TiBr2* + H* → TiBr* + HBr* on Si/Ti-terminated C54-type TiSi2(131) (a < b < c setting)
functional: optB88-vdW//rev-vdW-DF2
remark: the same calculation in rev-vdW-DF2 missed its lab check; no saddle, and the path may rise further
top of the proposed energy profile, referenced to the individually adsorbed reactants: 2.75 eV

bare monoclinic ZrO2(-111), surface Zr atom (bonded to 6 O, and to F of the adsorbate; 1.3 Å below the adsorbate-free surface's top heavy atom; one of 2 alike) beside intact adsorbed BF3, coverage 0.75 per nm²
functional: PBEsol ΔSCF on r2SCAN+rVV10 geometries
remark: its lab check passed, but had no case like this; its calibration, in a metal, may not carry over; less sure for a transition metal in a compound
Zr 3d5/2 core-level binding energy (CLBE, from the surface's pre-adsorption vacuum level, aligned to one measured peak): 186.62 eV

chlorine incorporated in place of oxygen in an amorphous Ga-Zn-O network (Ga-to-Zn ratio of 1 to 1), charge -1, as a chloride ion, with two electrons trapped near it, with Cl bonded to Zn at 2.52 Å, Zn at 2.72 Å
functional: r2SCAN
remark: a learned potential made the glass; in a larger cell the conduction band may take its electrons; the ion has left its site, so it's more like an interstitial near a neutral vacancy
highest harmonic vibrational frequency of the defect atoms (host fixed): 217 cm⁻¹
Bader partial charge on that chlorine: -0.72 e

ZrSiO4 in I41/amd, Mo on Si's site
functional: G0W0 from r2SCAN + r2SCAN relaxation energies
remark: less sure for a partly filled d or f shell; a charge may not be stable; an unsure finite-size correction; the carriers may be the host's own; the host's gap may be too narrow; not converged with the cell's size; not checked against measurements
E(−3/−4) - E_VBM: 6.72 eV

wurtzite BeO in P63mc, no. 186, Sr-on-Be substitution (Sr_Be), μ_i = μ_i(pure element) for every species
functional: HSE06
remark: not checked against measurements
formation energy ΔE_f with the Fermi level at the center of the bandgap: 5.60 eV
most stable charge state with the Fermi level at midgap: 0.00 e
E_f(q = +1, E_F = E_VBM): 5.03 eV
E_f(q = 0, E_F = E_VBM): 5.60 eV
E_f(q = -2, E_F = E_VBM): 23.36 eV

Mg on Hf's site in a stack of monoclinic HfO2(010) between Mo(110) electrodes, 2.8 Å from the electrode's outer plane at interface 1, at a site bonded to 1 Mo + 5 O, 9.4×10¹³ per cm²
functional: PBEsol
remark: one site in one model; includes another atom's leaving its site; another form of the defect shifts it differently; only its sign was checked against measurements
change in the barrier to electrons at the gate electrode (positive when the effective work function goes up): 0.02 eV

clean InN(000-1)-2×2 with In adatoms, reaction In(CH3)3(g) → In(CH3)2* + CH3* (dissociative adsorption; In(CH3)2 goes to the N rest atom and CH3 to the In adatom) at an adatom and the nearest rest atom (bare In and bare N), 1.30 nm² cell
functional: r2SCAN+rVV10
remark: this method missed its lab check on barriers; no saddle was found
forward barrier from the beginning of the reaction path: 0.00 eV

C-type Y2O3, vacancy-assisted diffusion of substitutional La on Y sites, path: the lowest for long-range travel, charge -3
functional: r2SCAN
remark: a rival form or path lies close; not checked against measurements
volume of migration, defined as +∂E_m/∂p: -0.8 Å^3
biaxial strain sensitivity of the activation energy for migration, (001) plane, tension positive, signed minimum over orientations: -132 meV/%
biaxial strain sensitivity of the activation energy for migration, (001) plane, tension positive, signed maximum over orientations: 142 meV/%
min. dE_m/dε over orientations (uniaxial stress ∥ [110], tensile ε > 0): -144 meV/%
upper limit over orientations of the slope of hopping barrier versus tensile strain, uniaxial loading along [110]: 92 meV/%

gas-phase dissociative electron attachment e⁻ + Se(NH2)(NEt2) → Se(NH2)⁻ + NEt2
functional: r2SCAN-D4//ωB97X-D3(BJ)
remark: not checked against measurements
thermochemical reaction threshold ΔE(0 K): 0.41 eV

cyclo[CCHCHCHCCHCHCH] adsorbed on Rh(100)
functional: rev-vdW-DF2
sum of net atomic Bader charges over the adsorbate: -0.49 e
work function change upon adsorption at one adsorbate per 1.16 nm²: -0.96 eV
ω_max of the adsorbate (harmonic): 3050 cm⁻¹

ML WS2, one impact of a neutral 15 eV Ar atom, normal incidence, aimed 0.1 Å from the center of the widest gap in the top layer, impact parameters 1.73 and 1.87 Å to two top-layer S atoms, slab temperature 0 K, depth measured from the topmost host atom (negative above it)
functional: r2SCAN molecular dynamics
remark: one trajectory, not a mean
kinetic energy of the substrate at t = 72.1 fs: 3.65 eV
kinetic energy of the substrate at t = 86 fs: 2.50 eV
kinetic energy of the substrate at t = 96.9 fs: 2.92 eV
kinetic energy of the substrate at t = 107.2 fs: 2.57 eV
kinetic energy of the substrate at t = 151.4 fs: 3.72 eV

LaF3(0001), reaction La(NH2)3* → La vacancy + La(NH2)3(g) at a top La atom (originally bonded to 9 F), 1.33 nm² cell
functional: r2SCAN+rVV10
remark: not checked against measurements; a state may be metastable
etch product desorption energy: 6.02 eV

5-atom Pd cluster on α-SiO2(101) (cristobalite) with a surface F density of 4.9 nm⁻², lowest total energy among the structures sampled, no cluster-surface reaction
functional: PBEsol
remark: the same calculation in r2SCAN+rVV10 missed its lab check; includes a change of depth between the clusters
E_3 + E_2 − E_N (adsorbed clusters, N the total number of atoms): 3.44 eV

CdTe, vacancy–vacancy defect pair (V_Te–V_Te), charge +2, atom: Cd with 3 Te at 2.74 to 2.78 Å, 3.6 Å from the defect
functional: r2SCAN
ground-state q_Bader(Cd): 0.57 e
Δq_Bader(Cd) relative to the pristine bulk: -0.03 e

a shorted capacitor of polar (Pca21) Hf0.5Zr0.5O2 (001) between Ti-ended TiN(111) electrodes, 8 cation planes thick, ordered alloy, rock-salt TiN strained to fit the film, abrupt single-domain model, polarization counted from cubic fluorite, with La in place of all the outermost cations and 1/2 O removed for each outermost cation at its top interface, polarized toward the top interface, planes counted from the interface that the polarization points away from
functional: r2SCAN+rVV10
remark: not checked against measurements
avg. cation Bader charge, cation plane no. 7: 2.64 e
avg. cation Bader charge, cation plane no. 8: 1.70 e

amorphous In-Zn oxide (In:Zn = 2:1), Zn atom (bonded to 4 O; to 5 O without the defect; 2.64 Å from the defect) at interstitial H (charge -1; as H on metal; nearest metals In at 1.8 Å, In at 1.9 Å, Zn at 2.6 Å, In at 3.2 Å and Zn at 3.5 Å)
functional: r2SCAN
remark: not checked against measurements; a learned potential made the glass; usually not the lowest form at this charge; without the cell's charged background, about 0.2 eV higher per unit of positive charge; with the core hole its sign may differ
initial-state Zn 1s core-level binding energy shift relative to the Zn average in the defect-free film: 0.55 eV
initial-state Zn 1s core-level binding energy shift relative to the same atom in the defect-free structure: 0.39 eV

the aqueous cleavage of the Si-Si bond of SiF2-Si on an edge of a ten-atom cage cut from silicon and capped with H, as on a (100) face (a cluster model of silicon) by NH2O⁻, 3 further explicit waters, etchant at 1 mol/L, associative path
functional: ωB97M-V/C-PCM//B3LYP-D4
remark: this method missed its lab check; no saddle was found, so a constrained structure stands in for it
Gibbs energy of activation Δ‡G for TS1 measured from the isolated reactants (formation of the Si-O bond, 25 °C): 31.9 kJ/mol
Gibbs energy of the fourth transition state relative to the separated reactants (Si-Si breaks, 25 °C): -56.9 kJ/mol

reactant complex of the gas-phase protolysis Rh(Me-amd)(CO)2 + N2H4 → Rh(NH2NH)(CO)2 + HMe-amd, singlet; HMe-amd: N,N'-dimethylacetamidine, Me-amd: N,N'-dimethylacetamidinate
functional: ωB97X-D3(BJ)
r_Rh–N (bond cleaved in the reaction): 2.08 Å
Mayer bond order (MBO) of the Rh–N bond cleaved during the reaction: 0.44
r_H–N (bond cleaved in the reaction): 1.05 Å
Mayer bond order (MBO) of the H–N bond cleaved during the reaction: 0.89
Rh–N distance (bond formed in the reaction): 2.12 Å
Mayer bond order of the new Rh–N bond made by the reaction: 0.48

RuCp2 adsorbed on bare Si(111), with adatoms and rest atoms (2×2), coverage 0.65 per nm², intact
functional: HSE06-D3//r2SCAN+rVV10
remark: the same calculation in r2SCAN+rVV10 missed its lab check; partly dissociated, with a bond stretched by over 18%
electronic adsorption energy ΔE_ads, exothermic negative: -2.22 eV

amorphous In-Ga-Zn-O (In:Ga:Zn = 2:1:1), In atom (with a share of the trapped electrons; neighbours O at 2.11, 2.13, 2.26, 2.42 and 2.47 Å; nearest metal In at 2.79 Å; 2.28 Å from the defect) at an O vacancy holding one H (charge -1; as H on metal; the missing O was bonded to 3 In and 1 Zn; nearest metals In at 1.8 Å, In at 2.1 Å, Zn at 2.2 Å, In at 2.3 Å and Ga at 3.2 Å)
functional: LAK ΔSCF on r2SCAN geometries
remark: not checked against measurements; a learned potential made the glass; it may ionize in a larger cell; metals trap two of the electrons, and in HSE06 such forms are almost never as stable as charge +1; without the cell's charged background, about 0.2 eV higher per unit of positive charge
In 3d core-level binding energy shift relative to the In average in the defect-free film: -0.54 eV

Be-doped 4H-SiC (P6₃mc, 1.3×10²¹ cm⁻³, 2.78% of Si sites substituted), periodically repeated neutral dopants, h site coordinated by 4 C, r2SCAN lattice constants of the pristine host, site symmetry 3m, no SOC
functional: LAK on r2SCAN geometries
remark: not checked against measurements
calculated host bandgap before doping: 3.008 eV

elementary step *SiH3Br → *SiH3 + *Br on tetragonal-phase MoSi2(110) with mixed Mo/Si termination
functional: optB88-vdW//rev-vdW-DF2
remark: not checked against measurements
ΔE of reaction with adsorbates at infinite separation: -0.16 eV

initially unpassivated InP(110) with bromine adsorbed to an areal density of 10.9 atoms/nm², removal of one surface atom as InBr3(g), 1.47 nm^2 surface supercell
functional: r2SCAN+rVV10
remark: not checked against measurements; a rebuilt layer, which a real surface needn't reach; an upper bound
ΔE_rem (minimum over sites found, any ligands supplied by the surface): 2.30 eV

gaseous OsOCl, name: chlorooxoosmium
functional: binary-encounter-Bethe (BEB) theory on G0W0 levels//ωB97X-D3(BJ)
remark: not checked against measurements
total electron-impact ionization cross section at 70 eV: 10.7 Å²
total electron-impact ionization cross section at 100 eV: 10.5 Å²
total electron-impact ionization cross section at 200 eV: 8.45 Å²
total electron-impact ionization cross section at 500 eV: 5.03 Å²
total electron-impact ionization cross section at 1000 eV: 3.07 Å²

orthorhombic Ni2Si in Pnma, no. 62, isolated 0.37 nm thick (010) slab, thickness of 2 atomic planes
functional: r2SCAN
relaxed interlayer spacing d_1,2 (layers numbered from the top): 1.814 Å

Ti-N bond breaking by aqueous H3PO4 etchant on surface-oxidized Ti nitride (surface cluster model Ti(OH)3-NHTi(OH)3), 3 added explicit waters, c(etchant) = 1 mol/L, via initial addition of the new group to the metal
functional: ωB97M-V/C-PCM//B3LYP-D4
remark: this method missed its lab check; includes the metal's uptake of water; the metal may hold too few waters; forms with a further bridge, which can be much lower, were left out
G(reactant complex) − G(separated reactants) at 25 °C: -44.7 kJ/mol
Gibbs energy of activation Δ‡G for TS1 measured from the isolated reactants (formation of the Ti-O bond, 25 °C): -47.6 kJ/mol
relative Gibbs energy ΔG of the intermediate (bond uncleaved, incoming non-water group bound to the metal, 25 °C, separated reactants as zero): -103.1 kJ/mol
product-complex free energy at 25 °C, referenced to the free reactants: -132.3 kJ/mol

NH3(ad) → NH2(ad) + H(ad) on Al/Co-terminated CoAl(110) precovered with AlCl at 6.6 × 10¹⁴ cm⁻², cell cross-section 0.91 nm^2
functional: optB88-vdW//rev-vdW-DF2
remark: the same calculation in rev-vdW-DF2 missed its lab check on clean surfaces' barriers
E_a from the adsorbed reactant: 1.10 eV
activation barrier for the back reaction starting from separately adsorbed products: 1.25 eV
transition-state destabilization relative to the clean surface, both energies referenced to the gas (positive = less stable): 0.21 eV

TiN(111) with 1 ML O in the next-layer N positions and H on one third of the O, band of the antisymmetric deformation of CH3 bonded to Si (6 modes per cell) at the reacting site after the step O-H* + SiMe3(NMe2) → O-SiMe3* + HNMe2, supercell cross-section 0.9 nm²
functional: r2SCAN+rVV10
remark: such values missed their lab check in r2SCAN+rVV10; an idealized termination; the product may have lower forms
lowest harmonic frequency in the band: 1418 cm⁻¹
highest harmonic frequency in the band: 1467 cm⁻¹

amorphous InGaO_x (In/Ga = 1/5), O atom (of a hydroxyl; neighbours Ga at 1.88 Å (which has 4 O), Ga at 1.89 Å (5 O); H at 1.043 Å; 1.04 Å from the defect) at interstitial H (charge +1; as a hydroxyl; nearest metals Ga at 2.3 Å, Ga at 2.6 Å, Ga at 2.8 Å, Ga at 2.8 Å and Ga at 2.8 Å)
functional: LAK ΔSCF on r2SCAN geometries
remark: a learned potential made the glass; without the cell's charged background, about 0.2 eV higher per unit of positive charge
O 1s core-level binding energy shift relative to the O average in the defect-free film: 1.56 eV

ferroelectric orthorhombic HfO2, Ta-on-Hf substitution (Ta_Hf), 0 charge state, S = 1/2, symmetry close to C1
functional: DD-PBE0 on HSE06 geometries
remark: the electron may be partly the host's own
net unpaired spin on all hafnium atoms combined: 0.06 electrons
net unpaired spin on all oxygen atoms combined: 0.24 electrons
net unpaired spin on all tantalum atoms combined: 0.70 electrons

TiN(001)/monoclinic ZrO2(010)/TiN(001) capacitor with excess oxygen (5.5 atoms/nm²), interstitial C (1.3 Å outside the electrode's outer plane; nearest its centre are C at 0.0 Å, O at 1.3 Å and O at 1.3 Å) in a stack
functional: PBEsol on r2SCAN geometries
remark: atoms' shifts narrowly missed their lab check; one small model of the interface
initial-state N 1s binding energy shift due to the defect, for a single atom 3.3 Å from the defect centre: 0.06 eV
initial-state O 1s binding energy shift due to the defect, for a single atom 3.3 Å from the defect centre: 0.18 eV
initial-state O 1s binding energy shift due to the defect, for a single atom 3.4 Å from the defect centre: 0.15 eV
initial-state N 1s binding energy shift due to the defect, for a single atom 3.4 Å from the defect centre: 0.19 eV

the gas-phase insertion Ti(CH3)Cl3 + SiCl2 → Ti(SiCl2CH3)Cl3
functional: r2SCAN-D4//ωB97X-D3(BJ)
remark: the same calculation in ωB97M-V missed its lab check on transition metals' reaction enthalpies
298 K reaction enthalpy: -159.7 kJ/mol